At the r²SCAN+rVV10 level, α-CsCl shows a specific heat capacity at constant volume c_V (T = 298 K) of 0.291 J g⁻¹ K⁻¹.